Compound & Case & Method & Remark & Magnesium 2p3/2 core-electron binding energy shift (ΔCEBE) from the same level in the substrate [eV] & Mg 2p3/2 CLS in the initial-state approximation, relative to the substrate peak [eV] & Screening component of the substrate-referenced magnesium 2p3/2 binding-energy shift [eV] \\
\hline
clean (100)-oriented MgO surface & surface Mg atom (bonded to 5 O, and to O of the adsorbate; 0.1 Å above the adsorbate-free surface's top heavy atom; one of 4 alike) beside intact adsorbed Si(OEt)4, coverage 0.71 × 10¹⁴ cm⁻² & r2SCAN ΔSCF on r2SCAN+rVV10 geometries & its lab check passed, but had no case like this & 0.61 & 0.46 & 0.15 \\